Computed values

hybrid DFT (HSE06) run on HZO in Pc, #7, Fe_Hf center, overall spin moment 5 μB when the defect charge is -1, 4 μB when it is -2 (remark: such values missed their lab check) finished: emission linewidth at 0 K for electron capture by the -1 charge state = 0.56 eV
DD-r2SCAN run on rutile tin dioxide in P4₂/mnm, #136, Zn_Sn center, overall spin moment 2 μB when the defect charge is 0, 1 μB when it is -1 (remark: the same atoms are lower as another defect; such values missed their lab check) finished: emission linewidth at 0 K for electron capture by the 0 charge state = 0.53 eV
HISS run on hexagonal lanthanum oxide, Sb_La center, net spin moment: 1 μB for charge -1, 0 μB for charge -2, metastable defect configuration for charge -1 (remark: one charge is never the lowest (negative U); such values missed their lab check) finished: emission linewidth at 0 K for electron capture by the -1 charge state = 0.46 eV
DD-r2SCAN run on monoclinic ZrO2 in P21/c, N on O's site, on the O site with 3 Zr neighbours at a mean 2.09 Å, net spin 1 μB at charge +2 and 0 μB at charge +1, in a metastable form at charge +1 (remark: it has rearranged away from the named sites; one charge is never the lowest (negative U); the host also self-traps holes; such values missed their lab check) finished: emission linewidth at 0 K for hole capture by the +1 charge state = 0.59 eV
DD-r2SCAN run on hexagonal gallium nitride, Taᵢ center, net spin moment: 1 μB for charge +2, 0 μB for charge +1, metastable defect configuration for charge +2 (remark: the same atoms are lower as another defect; such values missed their lab check) finished: emission linewidth at 0 K for electron capture by the +2 charge state = 0.32 eV, emission linewidth at 0 K for hole capture by the +1 charge state = 0.29 eV
hybrid DFT (HSE06) run on β-Ga2O3 in C2/m, N on O's site next to a vacancy of O, on the O site with 4 Ga neighbours at a mean 2.01 Å and the O site with 3 Ga neighbours at a mean 1.87 Å, net spin 1 μB at charge 0 and 0 μB at charge -1, in a metastable form at charge 0 (remark: one charge is never the lowest (negative U); the host also self-traps holes; such values missed their lab check) finished: emission linewidth at 0 K for hole capture by the -1 charge state = 0.49 eV
DD-r2SCAN run on cubic Y2O3 in Ia-3, Bi on Y's site, on the Y site with 6 O neighbours at a mean 2.28 Å, net spin 1 μB at charge -1 and 0 μB at charge -2, in a metastable form at charge -2 (remark: one charge is never the lowest (negative U); the host also self-traps holes; such values missed their lab check) finished: emission linewidth at 0 K for hole capture by the -2 charge state = 0.43 eV
hybrid DFT (HSE06) run on α-alumina in R3̄c, #167, (F_O–Hᵢ) defect complex, net spin moment: 1 μB for charge -1, 0 μB for charge -2, metastable defect configuration for charge -1 (remark: one charge is never the lowest (negative U); it has rearranged away from the named sites; such values missed their lab check) finished: emission linewidth at 0 K for hole capture by the -2 charge state = 0.77 eV
hybrid DFT (HSE06) run on 4H-SiC in P63mc, Ge on Si's site next to interstitial H, on the quasi-cubic site of Si, net spin 1 μB at charge 0 and 0 μB at charge -1 (remark: one charge is never the lowest (negative U); the pair isn't bound at some charges; such values missed their lab check) finished: emission linewidth at 0 K for electron capture by the 0 charge state = 0.52 eV
DD-r2SCAN run on ZB gallium arsenide, Wᵢ center, overall spin moment 3 μB when the defect charge is +3, 2 μB when it is +2 (remark: such values missed their lab check) finished: emission linewidth at 0 K for electron capture by the +3 charge state = 0.12 eV
DFT (r2SCAN) run on diamond cubic silicon, (B_Si–Mnᵢ) defect complex, overall spin moment 5 μB when the defect charge is +1, 4 μB when it is 0 (remark: such values missed their lab check) finished: emission linewidth at 0 K for electron capture by the +1 charge state = 0.08 eV, emission linewidth at 0 K for hole capture by the 0 charge state = 0.10 eV
hybrid DFT (HSE06) run on alpha-quartz SiO2 in P3221, Zr on Si's site next to a vacancy of Si, net spin 1 μB at charge -1 and 0 μB at charge -2 (remark: the same atoms are lower as another defect; it has rearranged away from the named sites; such values missed their lab check) finished: emission linewidth at 0 K for electron capture by the -1 charge state = 0.69 eV, emission linewidth at 0 K for hole capture by the -2 charge state = 0.66 eV
DFT (r2SCAN) run on zinc-blende SiGe, (P_Ge–Vac_Ge) defect complex, ordered alloy, total magnetic moment 0 μB for q = +1 and 1 μB for q = 0, metastable configuration for q = 0 (remark: the same atoms are lower as another defect; such values missed their lab check) finished: emission linewidth at 0 K for electron capture by the +1 charge state = 0.07 eV
DFT (r2SCAN) run on cubic BAs in F-43m, Sb on B's site, net spin 1 μB at charge +1 and 0 μB at charge 0 (remark: such values missed their lab check) finished: emission linewidth at 0 K for electron capture by the +1 charge state = 0.03 eV, emission linewidth at 0 K for hole capture by the 0 charge state = 0.12 eV
DD-r2SCAN run on B4 zinc oxide, Ru_Zn center, overall spin moment 1 μB when the defect charge is +3, 0 μB when it is +2 (remark: such values missed their lab check) finished: emission linewidth at 0 K for electron capture by the +3 charge state = 0.45 eV
DFT (r2SCAN) run on monoclinic HfO2 in P21/c, vacancy of O next to interstitial H, on the O site with 4 Hf neighbours at a mean 2.20 Å, net spin 0 μB at charge -1 and 1 μB at charge -2 (remark: the host also self-traps holes; such values missed their lab check) finished: emission linewidth at 0 K for hole capture by the -2 charge state = 0.45 eV